Simulation summary

| Formula | System | Method | Valence band maximum below the vacuum level [eV] |
|---|---|---|---|
| (010)-oriented marcasite-type osmium diphosphide surface | 14.7 Å film | DFT (PBEsol) | 5.4 |